Computed values

## wurtzite gallium(III) nitride (space group No. 186), N-on-Ga antisite defect, charge -2, spin 1, about C1 symmetry, nucleus: Ga with 4 N at 1.91 to 1.93 Å, 1.91 Å from the atom with the most spin
r2SCAN on HSE06 geometries results
remark: the state is in doubt; the ground state is unsure; the isotropic part lacks core polarization; in a test radical the isotropic part was over 25% off the all-electron value
isotropic hf interaction constant a of ⁶⁹Ga: 197 MHz
b(⁶⁹Ga) (axial hf term, A∥ = a + 2b): 15.7 MHz

## monoclinic gallia, vanadium dopant on a Ga site, charge +1, spin 1/2, on the Ga site with 6 O at a mean 2.00 Å, about Cs symmetry, nucleus: Ga with 4 O at 1.82 to 1.89 Å, 3.34 Å from the atom with the most spin, mean of 2 alike
HSE06 results
remark: the isotropic part lacks core polarization
isotropic hf interaction constant a of ⁶⁹Ga: 5.41 MHz
b(⁶⁹Ga) (axial hf term, A∥ = a + 2b): 0.40 MHz